Calculated properties

TaNb3C4 (Pm-3m, #221), neutral missing niobium atom, 32 atoms per supercell
functional: DFT (LDA)
electronic density of states near the Fermi level (within about 0.4 eV): 0.343 states/eV per atom

YbRu2P2 (I4/mmm, #139)
functional: MS-B86bl
electronic density of states near the Fermi level (within about 0.4 eV): 0.318 states/eV per atom

ScPd2Ag (P4/mmm, #123), cadmium dopant on a silver site, substituted fraction x = 1/8
functional: DFT-HSE06
electronic density of states near the Fermi level (within about 0.4 eV): 0.433 states/eV per atom

Nb2Ge (I4/mcm, #140), hafnium dopant on a niobium site, substituted fraction x = 1/16
functional: DFT-PBEsol
electronic density of states near the Fermi level (within about 0.4 eV): 0.699 states/eV per atom

CrMoB (P4/nbm, #125)
functional: DFT-HSE06
electronic density of states near the Fermi level (within about 0.4 eV): 0.514 states/eV per atom

La2FeZnO6 (R-3, #148), neutral missing oxygen atom, 40 atoms per supercell
functional: WC
remark: doubtful: the result may owe much to the strain of another method's geometry
electronic density of states near the Fermi level (within about 0.4 eV): 0.335 states/eV per atom
degree of spin polarisation around EF: -43.97 %
net spin magnetisation per cell: 17.62 Bohr magnetons
largest single-site spin moment (m_max): 3.726 Bohr magnetons

MnAuZn6 (P4/mmm), Ag substituting for Zn (next to 4 Mn and 8 Zn), 8.33% Ag
functional: DFT-PBEsol
electronic density of states near the Fermi level (within about 0.4 eV): 0.344 states/eV per atom
degree of spin polarisation around EF: -23.23 %
net spin magnetisation per cell: 6.266 Bohr magnetons
largest single-site spin moment (m_max): 3.167 Bohr magnetons

AuAsTe (Pnma, #62), neutral arsenic interstitial, 24 atoms per supercell
functional: HISS
electronic density of states near the Fermi level (within about 0.4 eV): 0.214 states/eV per atom

L21 Rh2CuSn, ruthenium dopant on a rhodium site, substituted fraction x = 1/16
functional: DFT-PBEsol
electronic density of states near the Fermi level (within about 0.4 eV): 0.580 states/eV per atom

Ru2Al3 (I4/mmm), Ti substituting for Al (next to 6 Al and 8 Ru), 1 in 15
functional: DFT-HSE06
electronic density of states near the Fermi level (within about 0.4 eV): 0.213 states/eV per atom

T′-La2CuO4 (I4/mmm)
functional: DFT-PBEsol
remark: doubtful: the average over energy may be far from the value at the Fermi level itself, and can even change the other way
electronic density of states near the Fermi level (within about 0.4 eV): 0.264 states/eV per atom

Pt2Ag3 (R-3m, #166), cadmium dopant on a silver site (next to 6 Ag and 6 Pt), substituted fraction x = 1/21
functional: optB86b-vdW
electronic density of states near the Fermi level (within about 0.4 eV): 0.401 states/eV per atom